HSE06 gives the silver interstitial (Agᵢ) in beta-Si₃N₄ (charge -2, spin 1/2, about Cs symmetry, nucleus: N with 3 Si at 1.73 to 1.77 Å, 3.38 Å from the atom with the most spin, mean of 2 alike) (remark: this charge is never the stable one) a smallest-magnitude principal value of the ¹⁴N hyperfine tensor of 7.03 MHz, an intermediate-magnitude principal value of the ¹⁴N hyperfine tensor of 7.11 MHz, a largest-magnitude principal value of the ¹⁴N hyperfine tensor of 10.7 MHz and a core contribution to A_iso(¹⁴N) of -1.02 MHz.
HSE06 gives a palladium substitutional on aluminum (Pd_Al) in 2H-AlN (charge -1, spin 1, about Cs symmetry, nucleus: N with 4 Al at 1.90 to 1.91 Å, 3.04 Å from the atom with the most spin) a smallest-magnitude principal value of the ¹⁴N hyperfine tensor of 3.36 MHz, an intermediate-magnitude principal value of the ¹⁴N hyperfine tensor of 3.50 MHz, a largest-magnitude principal value of the ¹⁴N hyperfine tensor of 5.86 MHz and a core contribution to A_iso(¹⁴N) of -0.69 MHz.